Computed values

We ran r²SCAN on Al8InLa3 [R3m, rhombohedral] and found that its nearest-neighbour Al–Al distance is 2.81 Å, its NN La–Al separation is 3.27 Å and its NN In–Al separation is 3.31 Å.
We ran r²SCAN on PtPd3Ca2 [R-3m, rhombohedral] and found that its volume is 18.7 Å3/atom.
We ran r²SCAN+rVV10 shifted to the HSE06 gap on U2H2BrCl3 [P3m1, trigonal] and found that its calculated absorption onset energy minus bandgap is 0.01 eV, its direct absorption onset at α = 10 μm⁻¹ is 2.92 eV, its α at 589 nm (direct transitions only) is 0.00 per μm and its η_max of an ideal 0.5 μm thick solar cell (direct transitions only) is 14.6 %.
When ZnIr2HfLa [I-4m2, tetragonal] is calculated with r²SCAN, the elastic tensor component C11 is 165 GPa, the elastic tensor component C12 is 105 GPa, the elastic tensor component C13 is 121 GPa, the elastic tensor component C33 is 206 GPa, the elastic tensor component C44 is 11.9 GPa and the elastic tensor component C66 is 49.3 GPa.
When ZnFeMn2C [P4/mmm, tetragonal] is calculated with r²SCAN, the average atomic basin volume of manganese from Bader analysis is 11.3 Å3, the average atomic basin volume of iron from Bader analysis is 11.8 Å3, the average atomic basin volume of zinc from Bader analysis is 15.3 Å3 and the average atomic basin volume of carbon from Bader analysis is 10.0 Å3.
We ran r²SCAN on In6Ag6La [Immm, orthorhombic] and found that its elastic tensor component C11 is 115 GPa, its elastic tensor component C12 is 49.8 GPa, its elastic tensor component C13 is 56.0 GPa, its elastic tensor component C22 is 148 GPa, its elastic tensor component C23 is 45.6 GPa and its elastic tensor component C33 is 135 GPa.
We ran r²SCAN on Au4GaSb [P-1] and found that its bulk modulus B_0 is 90 GPa.
We ran r²SCAN on PtRhFe6 [P4/mmm, tetragonal] and found that its volume-specific absorption cross-section σ_abs/V of a small sphere in H₂O (400–700 nm) is 15 μm²/μm³ and its volume-specific absorption cross-section σ_abs/V of a small sphere in H₂O (700–1350 nm) is 5.0 μm²/μm³.